First-principles data

[r2SCAN meta-GGA] Mg5Pt6Al in Immm, Ni substituting for Pt (13-fold site), 1 in 12: unit-cell parameter a = 4.172 Å, length of lattice vector b = 6.973 Å, c-axis lattice parameter = 12.44 Å, average nearest-neighbor distance at the 13-coordinate dopant site = 2.797 Å, change in average atomic volume = -0.869 %
[HSE06 hybrid DFT] NbWSi2C4 in P3m1, neutral V_{W}, 32-atom cell, from the pure elements (remark: doubtful: it includes the strain energy of another functional's geometry): ΔEf = 1.93 eV
[GGA-PBEsol] delafossite silver aluminium oxide in R-3m, Zn_{Al}, 1 in 7: substitution energy E_sub = 5.27 eV
[optB88-vdW] AgPbSeF in P4/nmm (remark: doubtful: it includes the strain energy of another functional's geometry): ΔEf = -1.15 eV atom⁻¹
[r2SCAN meta-GGA] Sn2GeSi3N8 in C2/m, In_{Si} (6-fold site), 1 in 6: substitution energy E_sub = 3.60 eV
[PET-OMat-S (machine-learned potential)] K2AcBiSe4 in P2/m, neutral Cu_{i}, 32-atom cell, from the pure elements: ΔEf = 0.81 eV
[HSE06 hybrid DFT] TaVAl6 in P4/mmm: electronic DOS in a window of about ±0.4 eV centered on the Fermi energy = 0.121 states/eV per atom
[DFT-LDA] TaMo3Se6Te2 in P-6m2, Bi substituting for Mo (site 1 of 2), 1 in 12 (remark: doubtful: the cells may differ in a second way, such as a distortion that only some of them made, so their differences needn't come from the stated change): electronic DOS in a window of about ±0.4 eV centered on the Fermi energy = 0.387 states/eV per atom
[GGA-PBEsol] MgCd4S3TeSe in Pm: average volume per atom = 26.7 Å³/atom
[GGA-PBEsol] TiTa2Mo in Immm: average volume per atom = 16.7 Å³/atom
[r2SCAN meta-GGA] Sc7Co2S2 (010) surface in Imm2, 13.5 Å film: electronic DOS in a window of about ±0.2 eV centered on the Fermi energy = 0.869 states/eV per atom
[rVV10] HfPt4Se10 in P-3m1, neutral V_{Pt} (site 1 of 2), 45-atom cell, from the pure elements: ΔEf = 3.01 eV
[HSE06 hybrid DFT] Ca3MnN3 in Cmcm, C substituting for N (5-fold site), 1 in 12: substitution energy E_sub = 2.42 eV
[GGA-PBEsol] Al5P2As2Sb in Cm: wavenumber of the lowest-lying optical phonon at the Brillouin zone centre (negative if imaginary) = 62.94 cm^-1
[BEEF-vdW] Ti5Co3Al2 in P4/mmm, (110) surface, 4.0 Å film: net magnetization = 0.11 μB per atom
[AM05] CsICl6 in R-3m: reciprocal of the direction-averaged inverse hole effective mass = 2.180 m_e